crystal	space group	method	result	experiment
monoclinic barium gallium hydride (BaGaH4)	No. 12	HSE06	magnetic moment per atom 0.00 μ_B/atom	-
CaBe2O3	Cmc21	r2SCAN	magnetic moment per atom 0.00 μ_B/atom	-
cubic CrAsSe	No. 198	PBE	magnetic moment per atom 1.00 μ_B/atom	-
kullerudite (NiSe2)	-	r2SCAN	magnetic moment per atom 0.00 μ_B/atom	-
tetragonal manganese beryllium silicide (Mn9Be5Si13)	No. 107	PBEsol	magnetic moment per atom 0.00 μ_B/atom	-
tetragonal BeGeN2	No. 92	r2SCAN	enthalpy of formation -0.72 eV/atom	-
Na2LiAlF6	Fm-3m	PBE0	enthalpy of formation -3.29 eV/atom	-
rhombohedral Ni2Cu3Zn2 intermetallic	No. 166	r2SCAN	density 9.00 g/cm³; decomposition energy ΔEd (compound minus competing phases) 70 meV per atom; E_coh per atom 3.49 eV/atom; density of states at the Fermi level 0.39 per eV per atom	-
PtHg4Cl2	I4/mcm	r2SCAN+D3	magnetic moment per atom 0.00 μ_B/atom	-
alpha-FeF3	-	HSE06	calculated lowest direct bandgap 5.54 eV; density 3.36 g/cm³	density 3.52 g/cm³ (293 K)
tetragonal titanium beryllium arsenide (TiBeAs)	No. 129	r2SCAN+rVV10	volume 13.5 Å³/atom	-
tetragonal GaBeBS4	No. 82	HSEsol	volume 15.9 Å³/atom	-